DFT results

monoclinic Hf5O2N5 in No. 8 by r2SCAN => reflectivity (450 nm) 20 %, reflectivity (550 nm) 21 %, reflectivity (633 nm) 21 %, reflectivity (650 nm) 21 %